First-principles data

According to PBEsol, orthorhombic ordered AlP0.2As0.6Sb0.2 (space group Imm2) has a calculated band gap of 1.0 eV.

According to r2SCAN, tetragonal CaZnBiSb (calcium zinc bismuth antimonide) (space group I4/mmm) has a calculated band gap of 0.0 eV.

At the OFR2 level, ZrIr2Au (space group P4/mmm) shows a calculated band gap of 0.0 eV.

At the LDA (VWN) level, cubic TiNi2Sb (titanium nickel antimonide) (space group Fm-3m) shows a calculated band gap of 0.0 eV.

At the r2SCAN+D3(BJ) level, SiBr4 (space group C2/c) (at 8 GPa) shows a calculated band gap of 4.3 eV.

According to HSE06, Hg3Sn2Se5 (space group I4/mmm) has a calculated band gap of 0.0 eV.

At the HSE06 level, CaAg2C2O6 (space group P-3) shows a calculated band gap of 4.0 eV.

According to PBEsol, monoclinic Sr2FeNbO6 (strontium iron niobium oxide) (space group C2/m) (remark: not the ground state) has a calculated band gap of 0.0 eV. Measurements on Sr2FeNbO6 (cubic double perovskite, Fm-3m) find a band gap of 2.06 eV.

According to HSE06, L12 Pd3Sn (space group Pm-3m) (+1.5% biaxial strain parallel to (111)) has a calculated band gap of 0.0 eV.

At the HSE06@PBE level, hexagonal Cs3Cl2Br (space group P-6m2) (ε_[0001] = +1.6%, uniaxial) shows a calculated band gap of 5.6 eV.

According to vdW-DF-C09, trigonal NiAg2CuAl4 intermetallic (space group P3m1) has a calculated band gap of 0.0 eV.

According to MGGAC, monoclinic C14H8S2 (space group P21/c) (at a pressure of 2 GPa) has a calculated band gap of 2.8 eV.

According to WC, monoclinic ordered Sb3Te0.5Se1.5 (space group Pm) (+2.4% biaxial strain parallel to (100)) has a calculated band gap of 0.0 eV.

According to HSE06, orthorhombic ordered Cd0.5Zn0.5PbO2 (space group Imm2) (at a pressure of 5 GPa) has a calculated band gap of 2.3 eV.

At the HSEsol level, tetragonal LaAgSbF (space group P4/nmm) (remark: doubtful: the gap is so narrow that the bands may be crossed or inverted) shows a calculated band gap of 0.1 eV.

According to GW (G0W0 from r2SCAN), monoclinic SbAlCl6 (space group C2/m) (+0.5% biaxial strain parallel to (010)) has a calculated band gap of 6.1 eV.

At the HSE06 level, trigonal HfCo2NiSi5 (hafnium cobalt nickel silicide) (space group P3m1) shows a calculated band gap of 0.0 eV.

At the r2SCAN level, tetragonal IrPtNi2Al4 intermetallic (space group I4mm) (+3% strain along [110], no Poisson relaxation) shows a calculated band gap of 0.0 eV.

At the LDA level, tetragonal Cd4MnPd5 intermetallic (space group P4/mmm) (FM ordering) shows a calculated band gap of 0.0 eV.

According to BEEF-vdW, TiNbSe2Te2 (space group P3m1) (on the lattice of HfNbSe2Te2) has a calculated band gap of 0.0 eV.

At the r2SCAN level, cubic CsKMoBr6 (cesium potassium molybdenum bromide) (space group F-43m) (constrained to the CsKUBr6 lattice) shows a calculated band gap of 0.0 eV.

At the HSE06 level, tetragonal Ti4NbN4 (titanium niobium nitride) (space group I4/m) shows a calculated band gap of 0.0 eV.

At the PBEsol level, AgCa2GaTe4 (space group I-42m) shows a calculated band gap of 1.2 eV.

At the HSE06 level, scheelite LuNbO4 (space group I41/a) (+1.6% biaxial strain parallel to (001)) shows a calculated band gap of 5.4 eV.

At the HSE06 level, tetragonal MgNi2Ga intermetallic (space group P42/mmc) shows a calculated band gap of 0.0 eV.

According to OFR2, MoO2 (space group C2/m) has a calculated band gap of 0.0 eV.

According to HSE06, monoclinic Pb3Mg3Se2Te4 (space group Cm) has a calculated band gap of 1.8 eV.

At the r2SCAN level, trigonal NbWCN (space group P3m1) shows a calculated band gap of 0.0 eV.

At the r2SCAN level, tetragonal Cr3PtN (chromium platinum nitride) (space group P-4m2) shows a calculated band gap of 0.0 eV.

According to PBEsol+DMFT, orthorhombic Ni5Ag3 intermetallic (space group Fmmm) (-3.6% strain along [100], no Poisson relaxation) has a calculated band gap of 0.0 eV.

According to r2SCAN, trigonal SiSb4Se7 (space group P-3m1) has a calculated band gap of 0.2 eV.

At the HSE06 level, tetragonal ordered Mg0.5Hg0.5PbAs2 (space group I-4) (-0.5% biaxial strain parallel to (001)) shows a calculated band gap of 0.0 eV.